Calculated properties

compound & space group & theory & density of electronic states g(E) within roughly 0.2 eV on either side of the Fermi level [states/eV per atom] & polycrystalline shear modulus in the Voigt-Reuss-Hill approximation [GPa] & VRH Young's modulus [GPa] & Poisson's ratio (Hill) & longitudinal sound speed in the polycrystalline material [km s⁻¹] & S-wave velocity of the polycrystalline material [km s⁻¹] \\
\hline
V$_{5}$InC$_{2}$ & Immm, #71 & DFT (PBEsol) & 0.628 & 105.0 & 271.3 & 0.292 & 7.177 & 3.891 \\